Calculated properties

According to MS-PBEl, TiRhPt (Imm2) has a DOS near E<sub>F</sub> (about ±0.2 eV) of 1.038 states/eV per atom and a mean Fermi velocity ⟨v<sub>F</sub>⟩ of 2.629 10⁵ m/s. At the r²SCAN level, Ag<sub>2</sub>ZnGeSeTe<sub>3</sub> (Cm) shows a DOS near E<sub>F</sub> (about ±0.2 eV) of 0.056 states/eV per atom.